Simulation summary

At the BEEF-vdW level, Al4Se3S2 (C2/m) shows an energy of formation of -0.70 eV per atom.
At the MACE-MPA-0 (machine-learned potential) level, AuAg2In intermetallic (I4/mmm) shows an energy of formation of -0.12 eV per atom.
According to r2SCAN, ordered Mg0.5Zn0.5S0.75Se0.25 (Cmm2) has an energy of formation of -1.27 eV per atom.
According to LDA, B19 VPt has an energy of formation of -0.57 eV per atom.
At the r2SCAN level, Ca2Pt3Ag intermetallic (R-3m) shows an energy of formation of -0.83 eV per atom.
According to PBEsol, titanium ruthenium carbide (TiRu3C) (Pm-3m) has an energy of formation of -0.26 eV per atom.
According to r2SCAN, LaRhAl5 (P4/mmm) has an energy of formation of -0.59 eV per atom.
According to r2SCAN, titanium molybdenum nitride (TiMoN2) (Amm2) has an energy of formation of -1.22 eV per atom.
According to PBEsol+D3(BJ), magnesium zinc phosphide (MgZn2P2) (P-3m1) has an energy of formation of -0.38 eV per atom.
At the PBEsol level, ordered Zn0.5Cd0.5Se0.25S0.75 (P1) shows an energy of formation of -0.61 eV per atom.
At the r2SCAN level, CaScNi2Ga2 intermetallic (P-3m1) shows an energy of formation of -0.55 eV per atom.
At the MACE-MPA-0 (machine-learned potential) level, nickel arsenide (Ni2As) (Fm-3m) shows an energy of formation of -0.23 eV per atom.
At the LDA level, hafnium zinc nitride (Hf2ZnN) (R-3m) shows an energy of formation of -1.20 eV per atom.
According to RPA@PBEsol, NbIrAgAl (F-43m) (remark: doubtful: it includes the strain energy of another functional's geometry) has an energy of formation of -0.32 eV per atom.
According to r2SCAN, La2C2P4ClF (Pm) has an energy of formation of -0.96 eV per atom.
At the r2SCAN level, MoSe3 (molybdenum triselenide) (Im-3) shows an energy of formation of -0.32 eV per atom.